formula	symmetry	functional	remark	energy of mixing ΔE_mix (reference states: CsNpCuS3 and RbNpCuS3, both in space group Cmcm) [meV/atom]
CsRbNp2Cu2S6	Amm2	r²SCAN	doubtful: it includes the strain energy of another functional's geometry	2.561